DFT results

1. orthorhombic La3RuSi2 (space group Pnma, no. 62): r2SCAN plasma frequency 1.73 eV, rms Fermi velocity 2.09 ×10⁵ m/s, resistivity times mean free path 37.3 ×10⁻¹⁶ Ω m², lowest plasma frequency 0.97 eV, highest plasma frequency 2.55 eV, resistivity times mean free path along best axis 18.1 ×10⁻¹⁶ Ω m²
2. monoclinic La2PtSn2 (space group C2/m, no. 12): r2SCAN plasma frequency 2.14 eV, rms Fermi velocity 2.67 ×10⁵ m/s, resistivity times mean free path 33.0 ×10⁻¹⁶ Ω m², lowest plasma frequency 1.72 eV, highest plasma frequency 2.39 eV, resistivity times mean free path along best axis 28.8 ×10⁻¹⁶ Ω m²
3. Sc2CoPt (space group Fm-3m): r2SCAN plasma frequency 4.30 eV, rms Fermi velocity 6.11 ×10⁵ m/s, resistivity times mean free path 17.0 ×10⁻¹⁶ Ω m², spin polarisation of current 92 %
4. rhombohedral Ag8Ca3Sr (space group R3m, no. 160): r2SCAN plasma frequency 4.10 eV, rms Fermi velocity 4.91 ×10⁵ m/s, resistivity times mean free path 16.7 ×10⁻¹⁶ Ω m², lowest plasma frequency 3.99 eV, highest plasma frequency 4.32 eV, resistivity times mean free path along best axis 16.1 ×10⁻¹⁶ Ω m²
5. orthorhombic B3FeMn (space group Cmcm, no. 63): r2SCAN plasma frequency 2.63 eV, rms Fermi velocity 2.91 ×10⁵ m/s, resistivity times mean free path 21.8 ×10⁻¹⁶ Ω m², lowest plasma frequency 1.95 eV, highest plasma frequency 3.12 eV, resistivity times mean free path along best axis 16.2 ×10⁻¹⁶ Ω m²
6. orthorhombic Ag5Al7 (space group Amm2, no. 38): r2SCAN plasma frequency 6.47 eV, rms Fermi velocity 9.55 ×10⁵ m/s, resistivity times mean free path 11.9 ×10⁻¹⁶ Ω m², lowest plasma frequency 5.68 eV, highest plasma frequency 7.19 eV, resistivity times mean free path along best axis 10.0 ×10⁻¹⁶ Ω m²
7. orthorhombic Ge2RuY (space group Immm, no. 71): r2SCAN plasma frequency 3.32 eV, rms Fermi velocity 3.60 ×10⁵ m/s, resistivity times mean free path 18.4 ×10⁻¹⁶ Ω m², lowest plasma frequency 2.11 eV, highest plasma frequency 4.42 eV, resistivity times mean free path along best axis 11.7 ×10⁻¹⁶ Ω m²
8. monoclinic CrLi2S6Zr2 (space group C2/m, no. 12): r2SCAN plasma frequency 2.14 eV, rms Fermi velocity 3.67 ×10⁵ m/s, resistivity times mean free path 41.4 ×10⁻¹⁶ Ω m², lowest plasma frequency 0.28 eV, highest plasma frequency 2.65 eV, resistivity times mean free path along best axis 27.4 ×10⁻¹⁶ Ω m²
9. orthorhombic Al6Co5Ni (space group Cmmm, no. 65): r2SCAN plasma frequency 4.39 eV, rms Fermi velocity 6.06 ×10⁵ m/s, resistivity times mean free path 16.2 ×10⁻¹⁶ Ω m², lowest plasma frequency 2.96 eV, highest plasma frequency 5.04 eV, resistivity times mean free path along best axis 12.0 ×10⁻¹⁶ Ω m²
10. tetragonal PRuSrZn (space group P4/nmm, no. 129): r2SCAN plasma frequency 4.25 eV, rms Fermi velocity 5.60 ×10⁵ m/s, resistivity times mean free path 17.4 ×10⁻¹⁶ Ω m², lowest plasma frequency 1.53 eV, highest plasma frequency 5.10 eV, resistivity times mean free path along best axis 12.3 ×10⁻¹⁶ Ω m²
11. monoclinic Au3F9Pd (space group Cc, no. 9): r2SCAN plasma frequency 0.28 eV, rms Fermi velocity 1.01 ×10⁵ m/s, resistivity times mean free path 682 ×10⁻¹⁶ Ω m², lowest plasma frequency 0.18 eV, highest plasma frequency 0.34 eV, resistivity times mean free path along best axis 493 ×10⁻¹⁶ Ω m²
12. Ba2YZn6 (space group P6/mmm): r2SCAN plasma frequency 4.19 eV, rms Fermi velocity 4.50 ×10⁵ m/s, resistivity times mean free path 14.1 ×10⁻¹⁶ Ω m², lowest plasma frequency 3.91 eV, highest plasma frequency 4.70 eV, resistivity times mean free path along best axis 10.8 ×10⁻¹⁶ Ω m²
13. Nb6PtSn (space group Pm-3): r2SCAN plasma frequency 2.90 eV, rms Fermi velocity 2.07 ×10⁵ m/s, resistivity times mean free path 14.0 ×10⁻¹⁶ Ω m², spin polarisation of current -13 %
14. tetragonal Sc2Zn2Zr (space group P4/mbm, no. 127): r2SCAN plasma frequency 2.63 eV, rms Fermi velocity 2.67 ×10⁵ m/s, resistivity times mean free path 21.1 ×10⁻¹⁶ Ω m², lowest plasma frequency 2.10 eV, highest plasma frequency 3.45 eV, resistivity times mean free path along best axis 13.2 ×10⁻¹⁶ Ω m²
15. Ba4CaSb3O12 (space group Im-3m): r2SCAN plasma frequency 2.10 eV, rms Fermi velocity 5.03 ×10⁵ m/s, resistivity times mean free path 56.3 ×10⁻¹⁶ Ω m²
16. orthorhombic AlSbSn2V12 (space group Pmmm, no. 47): r2SCAN plasma frequency 1.85 eV, rms Fermi velocity 1.37 ×10⁵ m/s, resistivity times mean free path 21.1 ×10⁻¹⁶ Ω m², lowest plasma frequency 1.77 eV, highest plasma frequency 1.93 eV, resistivity times mean free path along best axis 20.0 ×10⁻¹⁶ Ω m²
17. tetragonal Cu4GaZn3 (space group P4/mmm, no. 123): r2SCAN plasma frequency 8.85 eV, rms Fermi velocity 13.4 ×10⁵ m/s, resistivity times mean free path 8.53 ×10⁻¹⁶ Ω m², lowest plasma frequency 8.55 eV, highest plasma frequency 9.00 eV, resistivity times mean free path along best axis 8.20 ×10⁻¹⁶ Ω m²
18. orthorhombic P2SY3 (space group Immm, no. 71): r2SCAN plasma frequency 4.36 eV, rms Fermi velocity 8.30 ×10⁵ m/s, resistivity times mean free path 21.7 ×10⁻¹⁶ Ω m², lowest plasma frequency 4.12 eV, highest plasma frequency 4.58 eV, resistivity times mean free path along best axis 20.2 ×10⁻¹⁶ Ω m²
19. tetragonal AgAu6Pd (space group P4/mmm, no. 123): r2SCAN plasma frequency 7.00 eV, rms Fermi velocity 10.7 ×10⁵ m/s, resistivity times mean free path 11.6 ×10⁻¹⁶ Ω m², lowest plasma frequency 6.78 eV, highest plasma frequency 7.10 eV, resistivity times mean free path along best axis 11.2 ×10⁻¹⁶ Ω m²
20. monoclinic S5Se2Y5 (space group C2/m, no. 12): r2SCAN plasma frequency 2.10 eV, rms Fermi velocity 5.74 ×10⁵ m/s, resistivity times mean free path 66.2 ×10⁻¹⁶ Ω m², lowest plasma frequency 0.84 eV, highest plasma frequency 3.27 eV, resistivity times mean free path along best axis 28.1 ×10⁻¹⁶ Ω m²
21. La2Co2P2N (space group C2/m): r2SCAN plasma frequency 2.87 eV, rms Fermi velocity 2.79 ×10⁵ m/s, resistivity times mean free path 18.5 ×10⁻¹⁶ Ω m², lowest plasma frequency 2.10 eV, highest plasma frequency 3.42 eV, resistivity times mean free path along best axis 13.8 ×10⁻¹⁶ Ω m²
22. orthorhombic CuZn5 (space group Amm2, no. 38): r2SCAN plasma frequency 8.09 eV, rms Fermi velocity 13.6 ×10⁵ m/s, resistivity times mean free path 10.5 ×10⁻¹⁶ Ω m², lowest plasma frequency 7.86 eV, highest plasma frequency 8.23 eV, resistivity times mean free path along best axis 10.2 ×10⁻¹⁶ Ω m²
23. monoclinic NSn2Sr2 (space group P21/m, no. 11): r2SCAN+rVV10 plasma frequency 2.06 eV, rms Fermi velocity 3.79 ×10⁵ m/s, resistivity times mean free path 49.8 ×10⁻¹⁶ Ω m², lowest plasma frequency 0.75 eV, highest plasma frequency 3.10 eV, resistivity times mean free path along best axis 23.8 ×10⁻¹⁶ Ω m²
24. Ti2AgZn3 (space group P4/mmm): r2SCAN plasma frequency 4.36 eV, rms Fermi velocity 5.05 ×10⁵ m/s, resistivity times mean free path 13.9 ×10⁻¹⁶ Ω m², lowest plasma frequency 2.94 eV, highest plasma frequency 4.92 eV, resistivity times mean free path along best axis 11.2 ×10⁻¹⁶ Ω m²
25. hexagonal Os3Th7 (space group P63mc, no. 186): r2SCAN plasma frequency 1.93 eV, rms Fermi velocity 2.02 ×10⁵ m/s, resistivity times mean free path 28.8 ×10⁻¹⁶ Ω m², lowest plasma frequency 1.84 eV, highest plasma frequency 1.98 eV, resistivity times mean free path along best axis 27.6 ×10⁻¹⁶ Ω m²
26. orthorhombic BTe3Y4 (space group Cmmm, no. 65): r2SCAN+rVV10 plasma frequency 2.99 eV, rms Fermi velocity 5.69 ×10⁵ m/s, resistivity times mean free path 32.3 ×10⁻¹⁶ Ω m², lowest plasma frequency 2.46 eV, highest plasma frequency 3.38 eV, resistivity times mean free path along best axis 27.2 ×10⁻¹⁶ Ω m²
27. Li3Ni3Sn2 (space group R3m): r2SCAN plasma frequency 4.56 eV, rms Fermi velocity 5.02 ×10⁵ m/s, resistivity times mean free path 13.9 ×10⁻¹⁶ Ω m², lowest plasma frequency 3.33 eV, highest plasma frequency 5.07 eV, resistivity times mean free path along best axis 11.4 ×10⁻¹⁶ Ω m²
28. rhombohedral Cr2GeS6Sc (space group R3, no. 146): r2SCAN plasma frequency 0.99 eV, rms Fermi velocity 1.93 ×10⁵ m/s, resistivity times mean free path 107 ×10⁻¹⁶ Ω m², lowest plasma frequency 0.98 eV, highest plasma frequency 1.01 eV, resistivity times mean free path along best axis 98.6 ×10⁻¹⁶ Ω m²
29. hexagonal InMg2Pt (space group P63/mmc, no. 194): r2SCAN plasma frequency 5.55 eV, rms Fermi velocity 8.74 ×10⁵ m/s, resistivity times mean free path 14.9 ×10⁻¹⁶ Ω m², lowest plasma frequency 4.05 eV, highest plasma frequency 6.17 eV, resistivity times mean free path along best axis 12.7 ×10⁻¹⁶ Ω m²
30. HfNiRhCu (space group Pmmm): r2SCAN plasma frequency 2.77 eV, rms Fermi velocity 4.12 ×10⁵ m/s, resistivity times mean free path 35.1 ×10⁻¹⁶ Ω m², lowest plasma frequency 2.56 eV, highest plasma frequency 2.99 eV, resistivity times mean free path along best axis 31.3 ×10⁻¹⁶ Ω m²
31. tetragonal Ga3InLa2Zn4 (space group P-4m2, no. 115): r2SCAN plasma frequency 4.75 eV, rms Fermi velocity 7.89 ×10⁵ m/s, resistivity times mean free path 18.4 ×10⁻¹⁶ Ω m², lowest plasma frequency 3.45 eV, highest plasma frequency 5.28 eV, resistivity times mean free path along best axis 15.6 ×10⁻¹⁶ Ω m²
32. orthorhombic F6RbSr2 (space group Fmmm, no. 69): r2SCAN plasma frequency 1.46 eV, rms Fermi velocity 2.43 ×10⁵ m/s, resistivity times mean free path 56.3 ×10⁻¹⁶ Ω m², lowest plasma frequency 0.03 eV, highest plasma frequency 2.51 eV, resistivity times mean free path along best axis 19.0 ×10⁻¹⁶ Ω m²